Within r2SCAN+rVV10, a slab model of the monoclinic ZrO2 (001) surface (P21/c, free-standing, 6 cation layers) (2×1 cell, bare, doped with 1 Mg for Zr and 1 O vacancy per 54 Å² cell, dopants in the second cation layer) (remark: not checked against measurements) is found to have a mean change on doping in the bond vectors of cation layer 1 (counted from the face near the dopants) of 0.53 Å, a mean change on doping in the bond vectors of cation layer 2 (counted from the face near the dopants) of 0.64 Å, a mean change on doping in the bond vectors of cation layer 3 (counted from the face near the dopants) of 0.14 Å, a mean change on doping in the bond vectors of cation layer 4 (counted from the face near the dopants) of 0.05 Å, a mean change on doping in the bond vectors of cation layer 5 (counted from the face near the dopants) of 0.03 Å and a mean change on doping in the bond vectors of cation layer 6 (counted from the face near the dopants) of 0.02 Å. Within r2SCAN+rVV10, a free-standing (100) film of 6 cation layers cut from polar orthorhombic (Pca21) Hf0.5Zr0.5O2 (polar axis c, Hf and Zr in alternate planes, 1×2 cell, bare, doped with 1 La for Hf and 1 F for O per 51 Å² cell, dopants in the middle layers) (remark: not checked against measurements) is found to have a mean change on doping in the bond vectors of cation layer 1 (counted from the face with the higher vacuum level before doping) of 0.11 Å, a mean change on doping in the bond vectors of cation layer 2 (counted from the face with the higher vacuum level before doping) of 0.32 Å, a mean change on doping in the bond vectors of cation layer 3 (counted from the face with the higher vacuum level before doping) of 0.20 Å, a mean change on doping in the bond vectors of cation layer 4 (counted from the face with the higher vacuum level before doping) of 0.07 Å, a mean change on doping in the bond vectors of cation layer 5 (counted from the face with the higher vacuum level before doping) of 0.02 Å and a mean change on doping in the bond vectors of cation layer 6 (counted from the face with the higher vacuum level before doping) of 0.01 Å. a slab model of the monoclinic ZrO2 (001) surface (P21/c, free-standing, 6 cation layers) (2×1 cell, bare, doped with 1 Sr for Zr and 1 O vacancy per 54 Å² cell, dopants in the second cation layer) was studied in r2SCAN+rVV10 (remark: not checked against measurements), where its mean change on doping in the bond vectors of cation layer 1 (counted from the face near the dopants) equals 0.47 Å, its mean change on doping in the bond vectors of cation layer 2 (counted from the face near the dopants) equals 0.40 Å, its mean change on doping in the bond vectors of cation layer 3 (counted from the face near the dopants) equals 0.07 Å, its mean change on doping in the bond vectors of cation layer 4 (counted from the face near the dopants) equals 0.02 Å, its mean change on doping in the bond vectors of cation layer 5 (counted from the face near the dopants) equals 0.01 Å and its mean change on doping in the bond vectors of cation layer 6 (counted from the face near the dopants) equals 0.01 Å. Within r2SCAN+rVV10, a free-standing (110) film of 6 cation layers cut from rutile (P42/mnm) GeO2 (2×1 cell, bare, doped with 2 Y for Ge and 1 O vacancy per 36 Å² cell, dopants in the middle layers) (remark: not checked against measurements) is found to have a mean change on doping in the bond vectors of cation layer 1 (counted from the surface, mean of both faces) of 0.04 Å, a mean change on doping in the bond vectors of cation layer 2 (counted from the surface, mean of both faces) of 0.08 Å and a mean change on doping in the bond vectors of cation layer 3 (counted from the surface, mean of both faces) of 0.83 Å. Within r2SCAN+rVV10, a slab model of the monoclinic HfO2 (001) surface (P21/c, free-standing, 6 cation layers) (2×1 cell, bare, doped with 2 Gd for Hf and 1 O vacancy per 53 Å² cell, dopants in the middle layers) (remark: not checked against measurements; the doped film is only metastable) is found to have a mean change on doping in the bond vectors of cation layer 1 (counted from the surface, mean of both faces) of 0.07 Å, a mean change on doping in the bond vectors of cation layer 2 (counted from the surface, mean of both faces) of 0.12 Å and a mean change on doping in the bond vectors of cation layer 3 (counted from the surface, mean of both faces) of 0.34 Å. a free-standing (111) film of 6 cation layers cut from monoclinic (P21/c) HfO2 (bare, doped with 2 Y for Hf and 1 O vacancy per 49 Å² cell, dopants in the middle layers) was studied in r2SCAN+rVV10 (remark: not checked against measurements), where its mean change on doping in the bond vectors of cation layer 1 (counted from the surface, mean of both faces) equals 0.05 Å, its mean change on doping in the bond vectors of cation layer 2 (counted from the surface, mean of both faces) equals 0.10 Å and its mean change on doping in the bond vectors of cation layer 3 (counted from the surface, mean of both faces) equals 0.29 Å. a polar o-phase (Pca21) HfO2 (100) film with 6 layers of metal ions and vacuum on both sides (polar axis c, 1×2 cell, bare, doped with 1 La for Hf and 1 F for O per 51 Å² cell, dopants in the second cation layer) was studied in r2SCAN+rVV10 (remark: not checked against measurements), where its mean change on doping in the bond vectors of cation layer 1 (counted from the face near the dopants) equals 0.23 Å, its mean change on doping in the bond vectors of cation layer 2 (counted from the face near the dopants) equals 0.27 Å, its mean change on doping in the bond vectors of cation layer 3 (counted from the face near the dopants) equals 0.08 Å, its mean change on doping in the bond vectors of cation layer 4 (counted from the face near the dopants) equals 0.02 Å, its mean change on doping in the bond vectors of cation layer 5 (counted from the face near the dopants) equals 0.01 Å and its mean change on doping in the bond vectors of cation layer 6 (counted from the face near the dopants) equals 0.00 Å. a polar o-phase (Pca21) ZrO2 (111) film with 6 layers of metal ions and vacuum on both sides (polar axis c, with 1 × (OH⁻ added on the positive face and H⁺ added on the negative face), doped with 2 N for O and 1 O vacancy per 46 Å² cell, dopants in the outermost cation layer at the polarization's positive face) was studied in r2SCAN+rVV10 (remark: not checked against measurements; includes a lasting rearrangement of the host), where its mean change on doping in the bond vectors of cation layer 1 (counted from the polarization's positive face) equals 0.40 Å, its mean change on doping in the bond vectors of cation layer 2 (counted from the polarization's positive face) equals 0.08 Å, its mean change on doping in the bond vectors of cation layer 3 (counted from the polarization's positive face) equals 0.02 Å, its mean change on doping in the bond vectors of cation layer 4 (counted from the polarization's positive face) equals 0.01 Å, its mean change on doping in the bond vectors of cation layer 5 (counted from the polarization's positive face) equals 0.00 Å and its mean change on doping in the bond vectors of cation layer 6 (counted from the polarization's positive face) equals 0.00 Å. Within r2SCAN+rVV10, a free-standing (10-10) film of 6 cation layers cut from wurtzite (P63mc) ZnO (2×1 cell, bare, doped with 1 Mg for Zn per 34 Å² cell, dopants in the middle layers) (remark: not checked against measurements) is found to have a mean change on doping in the bond vectors of cation layer 1 (counted from the surface, mean of both faces) of 0.00 Å, a mean change on doping in the bond vectors of cation layer 2 (counted from the surface, mean of both faces) of 0.01 Å and a mean change on doping in the bond vectors of cation layer 3 (counted from the surface, mean of both faces) of 0.01 Å.